Simulation summary

InGaZnO<sub>4</sub> quenched into the amorphous state at 3 K ps⁻¹, In atom (bonded to 5 O; 2.53 Å from the defect) at an O vacancy holding one H (charge +1; as H on metal; the missing O was bonded to 3 In and 1 Zn; nearest metals In at 2.1 Å, In at 2.1 Å, In at 2.5 Å, Zn at 2.7 Å and Ga at 3.1 Å) / DFT (r2SCAN) (remark: not checked against measurements; a learned potential made the glass; without the cell's charged background, about 0.2 eV higher per unit of positive charge; with the core hole its sign may differ) / In 1s binding energy shift without final-state effects, relative to the In average in the defect-free film 0.37 eV / ΔE<sub>B</sub>(In 1s, initial state) with respect to the same site in the defect-free cell 0.40 eV